| Compound | Space group | Case | observed | Method | Result |
|---|---|---|---|---|---|
| C4 O2 Se4 | #14 | lattice fixed to that of C4O2S4 | - | HSE06+D3 | computed smallest valence-to-conduction band gap at the same k-point 3.446 eV; m_h* (harmonic average over directions) 2.728 m0 |
| La3Y2LuO9 | P3m1 | -1.5% biaxial strain in the (10-10) plane | - | SG4 | computed smallest valence-to-conduction band gap at the same k-point 3.371 eV |
| C1 Se2 | #64 | at 4 GPa | - | DFT (LDA) | computed smallest valence-to-conduction band gap at the same k-point 1.251 eV |
| Ca1 O8 S2 Sr1 | #148 | +1.6% uniaxial strain parallel to [0001] | - | HSE12 | computed smallest valence-to-conduction band gap at the same k-point 8.554 eV |
| Al1 As5 B1 Ga3 | #160 | - | - | DFT (LDA) | computed smallest valence-to-conduction band gap at the same k-point 0.194 eV |
| C7H3ClN2O2 | #2 | at 6 GPa | - | r²SCAN+D3(BJ) | computed smallest valence-to-conduction band gap at the same k-point 2.466 eV |
| wurtzite CdS | #186 | +1% (10-10) biaxial strain | unstrained CdS (P63mc): band gap 2.42 eV (bulk) | LDA (VWN) | computed smallest valence-to-conduction band gap at the same k-point 0.862 eV |
| Hg1 Mg4 Pb1 Se4 Te2 | #8 | +3% (010) biaxial strain | - | DD-RSH-CAM | computed smallest valence-to-conduction band gap at the same k-point 2.216 eV |